Calculated properties

At the r²SCAN shifted to the HSE06 gap+SOC level, BaPb2GeCl8 (space group P2/m) shows a RI at 589 nm (22° from the c axis) of 2.12, an index of refraction along b at a wavelength of 589 nm of 2.17 and a n(589 nm) at 27° from the a axis of 2.17.